Simulation summary

O vacancy in Lu3AlO6 in Cmc21 (site 8b at 0.16 0.02 0.27) was studied in HSE06 hybrid DFT (remark: further charges may be stable), where its (1+/2+) CTL above the VBM equals 3.34 eV, its (1+/2+) CTL below the CBM equals 2.45 eV, its (0/1+) CTL above the VBM equals 4.17 eV and its donor ionization energy (0/1+) equals 1.62 eV.